formula & symmetry & case & experiment & theory & result \\
\hline
tetragonal Cr5Ga2Hf & P-4m2, No. 115 & - & - & DFT-PBEsol & bulk elastic modulus 190 GPa \\
LaPbO2Br & I4mm & -1% biaxial strain in the (001) plane & - & DFT-PBEsol & static relative permittivity 16.8 \\
KGaSSe & R3m & - & - & MGGAC & calculated bandgap 1.97 eV \\
orthorhombic Fe2Ge4IrRuSr2 & C222, No. 21 & - & - & PBEsol+DMFT & maximum long-time d-shell magnetic moment in the paramagnetic phase 1.539 μ_B; largest instantaneous d-shell moment m_inst 2.190 μ_B; mass enhancement m*/m 2.747 \\
rhombohedral ordered Ga0.5Al0.5N & R3m, No. 160 & -1% biaxial strain in the (0001) plane & - & DFT-PBEsol & wavenumber of the lowest-lying optical phonon at the Brillouin zone centre (negative if imaginary) 174.2 cm^-1; orientation-averaged phonon thermal conductivity at room temperature 156.8 W/mK; κL perpendicular to c at room temperature 177.4 W/mK; κph ∥ c at room temperature 115.4 W/mK; average κL at room temperature (isotopically pure) 172.4 W/mK \\
YTaO4 & I41/amd & on the lattice of YVO4 & YTaO4 (phase not stated): optical gap 5.1 eV (undoped, absorption and luminescence spectra) & DFT-PBEsol & calculated bandgap 4.71 eV \\
hexagonal CuGe2La2Pd & P-6m2, No. 187 & +2.4% uniaxial strain along [1-100] & - & optB88-vdW & density of states within about 0.2 eV of the Fermi energy 0.623 states/eV per atom \\
trigonal AgGa2Pt2 & P-3m1, No. 164 & - & - & DFT-PBEsol & wavenumber of the lowest-lying optical phonon at the Brillouin zone centre (negative if imaginary) 70.41 cm^-1 \\